Calculated properties

Formula; Case; Theory; Remark; log10 of the barrier-crossing rate in s⁻¹ per vacant site from the gas phase at 200 °C and 1 Torr; log10 of the barrier-crossing rate in s⁻¹ per vacant site from the gas phase at 300 °C and 1 Torr; log10 of the barrier-crossing rate in s⁻¹ per vacant site from the gas phase at 400 °C and 1 Torr; log10 k for the surface reaction of the adsorbed reactant (k in s⁻¹, 100 °C); log10 k for the surface reaction of the adsorbed reactant (k in s⁻¹, 200 °C); log10 k for the surface reaction of the adsorbed reactant (k in s⁻¹, 300 °C)
α-cristobalite SiO2(101) with 4.9 single silanols per nm²; "reaction O-Ti(OEt)3* + H2O → O-Ti(OH)(OEt)2* + EtOH (co-reactant's ligand exchange; following O-H* + Ti(OEt)4 → O-Ti(OEt)3* + EtOH; the grafted Ti is bonded to one O of the surface), 1.63 nm² cell"; transition-state theory on HSE06-D3(BJ)//r2SCAN+rVV10; "r2SCAN+rVV10 missed its lab check on barriers; the products lie above the transition state"; 4.6; 4.1; 3.7; 8.5; 9.3; 9.9